Computed values

At the HSE06 + SOC level, LaBi3S6 in P2_1/m shows a ni(600 K) of 4.5e+14 cm⁻³.

At the HSE06 + SOC level, bismuth selenoiodide (BiSeI) in Pnma shows a ni(600 K) of 3.8e+14 cm⁻³.

According to HSE06 + SOC, BiScS3 in P2_1/m has a ni(600 K) of 1.3e+14 cm⁻³.

According to r2SCAN + SOC, Sr3Ag2Sc2O5S2 in I4/mmm has a ni(900 K) of 1.2e+15 cm⁻³.

At the r2SCAN + SOC level, Cd2SnO4 in Pbam (remark: The undoped crystal's own electrons and holes change the coefficient by 10 μV/K or more up to 10¹⁸ per cm³ at 900 K, and the second set's often at heavier doping and lower temperature too. Those values hang on the gap, and on giving electrons and holes the same relaxation time. r2SCAN usually makes a gap too narrow. HSE06 gives these bands a gap of 2.05 eV) shows a ni(600 K) of 1.7e+15 cm⁻³.

According to r2SCAN + SOC, perovskite BaZrS3 in Pnma (remark: The undoped crystal's own electrons and holes change the coefficient by 10 μV/K or more up to 10¹⁸ per cm³ at 900 K, and the second set's often at heavier doping and lower temperature too. Those values hang on the gap, and on giving electrons and holes the same relaxation time. r2SCAN usually makes a gap too narrow. HSE06 gives these bands a gap of 1.75 eV) has a ni(600 K) of 4.7e+14 cm⁻³.

According to r2SCAN + SOC, BaSr2Sb2 in P-3m1 (remark: The undoped crystal's own electrons and holes change the coefficient by 10 μV/K or more up to 10¹⁸ per cm³ at 900 K, and the second set's often at heavier doping and lower temperature too. Those values hang on the gap, and on giving electrons and holes the same relaxation time. r2SCAN usually makes a gap too narrow. HSE06 gives these bands a gap of 1.58 eV) has a ni(600 K) of 2.6e+14 cm⁻³.

According to HSE06 + SOC, Ba3Ta2S8 in P2/m has a ni(600 K) of 1e+14 cm⁻³.